At the r2SCAN+rVV10 level, Ag1 F6 Pd1 Rb2 in Fm$\bar{3}$m shows a V/N of 16.0 Å³/atom.

At the GGA-PBEsol level, Al3 As1 P2 in Pmn2$_{1}$ shows an incompressibility of 82 GPa.

At the HSE level, Sc2NbZn in P4/mmm (-3.6% biaxial strain in the (100) plane) shows a density of states within about 0.2 eV of the Fermi energy of 0.597 states/eV per atom, a mean magnitude of the group velocity on the Fermi surface of 4.292 10⁵ m/s, a strain energy of 25.24 meV atom⁻¹ and an average of the two in-plane principal stresses (tension taken as positive) of -6.247 GPa.

According to HSE, FeGa2 in Fm-3m (remark: not the ground state; doubtful) has a S-wave velocity of the polycrystalline material of 2.412 km/s and a Debye temperature derived from elastic moduli of 328.8 K.

According to GW (G0W0 from HSE06), rocksalt cadmium sulfide in Fm$\bar{3}$m ((001) plane strained biaxially by +2%) has a calculated E$_{g}$^dir of 2.697 eV. In the lab, unstrained CdS (wurtzite, P63mc) shows a band gap of 2.45 eV.

According to GGA-PBEsol, SrNiO3 in Pm-3m (remark: doubtful) has a near-E$_{F}$ spin polarization of -47.21 %.

According to r²SCAN, F8 La2 Sr1 in C2/m has a crystal density of 5.156 g/cm³, a mean NN distance of 2.419 Å, a lattice constant a of 7.250 Å, a unit-cell edge length b of 10.80 Å, a lattice constant c of 4.390 Å and an angle β between the conventional lattice vectors a and c of 104.1 degrees.

According to DFT-LDA, Al3 As2 In1 N2 in Cm has a formation energy from the elements of -0.50 eV atom⁻¹.